compound  space group  functional  DOS within ~0.4 eV of E_F [states/eV per atom]
Al2Pd  Pnma, no. 62  PBEsol  0.247